Calculated properties

fluorinated α-Al$_{2}$O$_{3}$ (0001) surface with an F coverage of 10.2 nm⁻², reaction Al* + 3 F* → Al vacancy + AlF3(g) at a top Al atom (originally bonded to 3 F and 3 O), in a rebuilt form of the surface, 1.37 nm² cell by HSE06-D3(BJ)//r2SCAN+rVV10 (remark: not checked against measurements; the starting site has a lower form; the surface has many rebuilt forms, and lower ones may exist) → ΔE$_{des}$ of the etch product 4.54 eV
α-AlF3(01-12) at its fivefold site, reaction Al(NMe2)3* → Al vacancy + Al(NMe2)3(g) at a top Al atom (originally bonded to 5 F), 1.92 nm² cell by r2SCAN+rVV10 (remark: not checked against measurements; a state may be metastable) → ΔE$_{des}$ of the etch product 4.47 eV
a-HfO$_{2}$ with 6.7 F/nm², reaction Hf(hfac)4* → Hf vacancy + Hf(hfac)4(g) at a top Hf atom (originally bonded to 5 F and 1 O), 1.19 nm² cell by ωB97M-V//r2SCAN+rVV10 (remark: not checked against measurements; a state may be metastable; crowded by its periodic images; one patch of a glass that a learned potential made; the surface is metastable, as it has a lower form) → ΔE$_{des}$ of the etch product 3.45 eV